With PBEsol, we obtain for Sr3CaLi2 (P4/mmm) a lowest zone-center optical phonon frequency (negative if imaginary) of 48.44 cm^-1, a basal-plane resistivity due to electron-phonon scattering at 300 K of 19.11 μΩ-cm, a c-axis resistivity due to electron-phonon scattering at 300 K of 23.98 μΩ-cm, a total EPC strength λ of 0.245 and an electron mean free path at 300 K of 10.91 nm.
Calculations on BaInAlGe2 (P3m1) with HSE06 yield a lowest zone-center optical phonon frequency (negative if imaginary) of 52.33 cm^-1.
Calculations on Au2Al (Cmmm) with PET-MAD-S 1.6 (machine-learned potential) yield a lowest zone-center optical phonon frequency (negative if imaginary) of -51.62 cm^-1.
With PET-OMat-S+D3(BJ) (machine-learned potential), we obtain for InAl5As6 (C222) a lowest zone-center optical phonon frequency (negative if imaginary) of 61.29 cm^-1, a lattice thermal conductivity at 300 K, averaged over x, y and z of 22.75 W/(m K) and a directionally averaged lattice thermal conductivity at 300 K without isotope scattering of 22.79 W/(m K).
Calculations on wurtz-stannite Ag2CdSiS4 ([010], [100] shear strain component = +3.6%) with PET-OMAD-S (machine-learned potential) yield a lowest zone-center optical phonon frequency (negative if imaginary) of 34.17 cm^-1.
Calculations on TiS (P-6m2) ([1-100], [0001] shear strain component = +1.5%) with LDA yield a lowest zone-center optical phonon frequency (negative if imaginary) of 349.5 cm^-1.
Calculations on ordered AlP0.75As0.25 (P-4m2) (+2% biaxial (001) strain at constant perpendicular cell length) with GFN1-xTB (tight binding) yield a lowest zone-center optical phonon frequency (negative if imaginary) of 80.40 cm^-1.
With HSE06, we obtain for CaYNi2 (P4/mmm) a lowest zone-center optical phonon frequency (negative if imaginary) of 82.94 cm^-1.